Within r2SCAN+U shifted to the HSE06 gap, YMnO3 [P21/m] is found to have an onset of direct absorption at 1 per μm of 3.70 eV, a calculated onset above band gap of 0.19 eV, an onset of direct absorption at 10 per μm of 3.74 eV, a direct absorption at 589 nm of 0.00 per μm and an efficiency of an ideal solar cell 0.5 μm thick by direct absorption of 0.5 %.